* tetragonal AuRb5F8 in I-4, tetragonal, Mössbauer signal from 197Au nuclei: DFT-r2SCAN quadrupole splitting (Au) -1.79 mm/s, field gradient Vzz (Au) -16.9 ×10²¹ V/m², field gradient's asymmetry (Au) 0.00
* trigonal RuScLaO6 in P312, trigonal: DFT-r2SCAN spin wave stiffness 394 meV Å², exchange stiffness 2.6 pJ/m